Computed values

Compound; Symmetry; Case; Functional; Remark; Result
rutile-type iridium dioxide; -; neutral iridium-site vacancy (V_{Ir}), periodic cell with 24 atoms; LAK; -; density of states within about 0.4 eV of the Fermi level 0.531 states/eV per atom
(110)-oriented GaGe2Sb surface; I-42d; t_film = 8.4 Å; r2SCAN meta-GGA; -; calculated band gap 0.00 eV
SnTiO3; -; 2D sheet; TM; -; ionization potential 5.47 eV
K2Cu3Ge5O14; P-1; gallium atom occupying a germanium lattice site (Ga_{Ge}) (site 3 of 3), substituted fraction x = 1/5; HSEsol; doubtful; calculated widest gap near the Fermi level 1.627 eV
(0001)-oriented VMo4 surface; R-3m; t_film = 4.5 Å; r²SCAN+SOC; -; work function 3.69 eV
Cd2ZnS2Te; P3m1; (11-20) surface, 6.2 Å film; HSE06 hybrid DFT; -; calculated smallest direct gap 2.426 eV
Y18AgPd11Cu6; P31m; -; WC; -; density of states within about 0.4 eV of the Fermi level 0.699 states/eV per atom
In2Sb2S3Te3; Pm; 2D sheet, layer count 1; rev-vdW-DF2; -; calculated band gap 0.00 eV
MgHfAs2; -; (11-20) thin film, ~8 Å thick, indexed on the ordered crystal's axes, outermost As replaced by Sb; r2SCAN meta-GGA; -; density of states within about 0.2 eV of the Fermi level 0.215 states/eV per atom
(11-20)-oriented CsPbTlBr6 surface; P312; t_film = 15.1 Å; DFT (PBEsol); -; surface energy 0.07 J/m2
La2YFe9; R-3m; neutral iron-site vacancy (V_{Fe}) (site 2 of 3), periodic cell with 36 atoms; DFT (PBEsol); -; "density of states within about 0.4 eV of the Fermi level 1.093 states/eV per atom; spin polarisation near the Fermi level -33.60 %; net spin moment of the cell 50.76 μB; largest spin moment on one atom 2.316 μB"
CsReCl6; -; (11-20) thin film, ~14 Å thick, indexed on the ordered crystal's axes; r2SCAN meta-GGA; -; magnetic moment 0.25 μB/atom
magnesium aluminum oxide; I41/amd; chromium atom occupying a magnesium lattice site (Cr_{Mg}), substituted fraction x = 1/4; DD-r²SCANH; doubtful: the run may have ended in a false, metastable or unconverged electronic or spin state; "calculated widest gap near the Fermi level 2.160 eV; calculated gap between filled and empty levels 0.000 eV"
Sc6As2Te3Se; P-1; -; BEEF-vdW; -; density of states within about 0.4 eV of the Fermi level 0.549 states/eV per atom
Zr6SiSb2; P31m; Nb substituting for Zr (12-fold site), 1 in 18; WC; doubtful: it includes the strain energy of another functional's geometry; substitution energy 0.72 eV
cubic BaNbO3; -; -; r²SCAN+D3(BJ)-ATM; doubtful; density of states within about 0.4 eV of the Fermi level 0.288 states/eV per atom